Computed values

According to ωB97M-V/C-PCM//B3LYP-D4, the aqueous cleavage of the Ga-N bond of [Ga(OH)3-NH2]⁻ (a cluster model of GaN in an alkali) by F⁻ (3 further explicit waters, etchant at 1 mol/L, a path on which the metal first binds the new group) (remark: this method missed its lab check; continuum solvation is poor at so high a charge; includes the metal's uptake of water; the metal may hold too few waters) has a first transition-state free energy referenced to the reactants at infinite separation (gallium–fluorine bond formation, 25 °C) of 57.1 kJ/mol.